DFT results

[DFT-r2SCAN] interstitial O near the interface of amorphous Al2O3 on amorphous In3GaZn2O8, 2.4 Å into the amorphous In3GaZn2O8 from interface 1, bonded to 2 Ga + 1 O at charge +2, bonded to 2 Ga + 1 Zn at charge -2 (remark: one site in one model; a metastable level in HSE06; the glass itself may hold the carrier; the defect moves or rebonds away from this site; its depth differs with its charge; the same calculation in HSE06 missed its lab check): thermodynamic charge-state transition energy (0/-1) measured from the valence band top of amorphous In3GaZn2O8 = 0.94 eV
[DFT-HSE06] oxygen vacancy (V_O) close to the interface between amorphous HfO2 and amorphous In3GaZn2O8, 0.1 Å deep in a-HfO2, measured from interface 1 (remark: one site in one model; one charge is only metastable; the defect moves or rebonds away from this site; a lower structure may be missing; this method missed its lab check): thermodynamic charge-state transition energy (+2/0) measured from the valence band top of amorphous In3GaZn2O8 = 2.94 eV